Calculated properties

formula	space group	case	method	remark	change in tellurium 3d binding energy from its perfect-crystal value [eV]
zinc-blende CdTe	F-43m	Sn on Cd's site, charge +2, atom: Te with 1 Sn at 2.81 Å and 3 Cd at 2.96 Å, 2.8 Å from the defect	HSE06 ΔSCF on r2SCAN geometries	such values missed their lab check, which had only other elements	1.11